Crystal & Space group & Functional & Net magnetic moment [μB/atom] \\
\hline
trigonal ZrNb₃Mn₆Fe₂ & No. 156 & r2SCAN meta-GGA & 0.00 \\